| Compound | Symmetry | Case | Functional | Remark | Result |
|---|---|---|---|---|---|
| cubic boron monoarsenide | F-43m | K_i defect | r2SCAN | this charge state isn't settled | QTAIM charge of the K atom with the defect in the -1 charge state 0.59 e |
| ferroelectric orthorhombic hafnium dioxide | - | K_i defect | r2SCAN | this charge state isn't settled | QTAIM charge of the K atom with the defect in the -5 charge state 0.67 e |